First-principles data

1. Sn in place of Al, Ga or In at the interface of In0.5Al0.5P on In0.5Ga0.5P(001), 1.55×10¹⁴ per cm²: DFT (r2SCAN) segregation energy (from the interior of In0.5Ga0.5P) 0.03 eV, segregation energy (from the interior of In0.5Al0.5P) 0.00 eV, partition energy (inside In0.5Al0.5P less inside In0.5Ga0.5P) 0.03 eV
2. Sn (100)/Te$_2$SO$_7$ (110) interface: r²SCAN+rVV10 (remark: this method failed a lab check: work of separation) work of separation 0.55 J/m²
3. Fe$_2$B (101)/rhombohedral GeTe (11-20) interface: r²SCAN+rVV10 (remark: this method failed a lab check: work of separation) work of separation 1.86 J/m²
4. GaS on MgPSe3: r²SCAN+rVV10 with HSE06 band edges (remark: this method failed a lab check: barrier for holes) hole barrier from the lower sheet into the upper 0.225 eV